Computed values

With DFT-HSE06, we obtain for the (010) surface of ScTa2Ru [Immm] (4.5 Å film) (remark: doubtful: it includes the strain energy of another functional's geometry) a surface energy of 2.12 J/m2.